{"compound": "low-cristobalite SiO2(101) carrying 4.9 single silanol (≡Si–OH) sites per nm²", "system": "etch step (*O)2(*S)SiF + H(g) → (*O)2SiHF + *S• (H• breaking the Si-S back bond, from the Si side; S in place of one of the site's O neighbours), lateral cell size: 1.63 nm²", "method": "r2SCAN+rVV10", "product Si-H bond length (new bond) [Å]": 1.49}
{"compound": "a-HfO2 with 6.7 F/nm²", "system": "ligand transfer F* + SiHCl(CH3)2 → Cl* + SiHF(CH3)2, which hands Cl to a top Hf atom (originally bonded to 5 F and 1 O), in-plane supercell area: 1.19 nm2", "method": "r2SCAN+rVV10", "remark": "not checked against measurements; one patch of a glass that a learned potential made; the surface is metastable, as it has a lower form", "energy of the most strongly bound state found relative to the separated reactants [eV]": -1.31, "ΔE_rxn from the most strongly bound state found to the separated products [eV]": 1.17}
{"compound": "clean a-Al2O3 slab", "system": "surface Al atom (bonded to 4 O; 2.4 Å below the adsorbate-free surface's top heavy atom) beside intact adsorbed ZnEt2, adsorbed at an areal density of 0.90/nm²", "method": "HSE06 ΔSCF on r2SCAN+rVV10 geometries", "remark": "its lab check passed, but had no case like this; one small patch, and a learned potential made the glass; at best metastable, as a reacted form is lower; a bond of the surface opens", "ΔE_B(Al 2p3/2) relative to the substrate line [eV]": 0.17}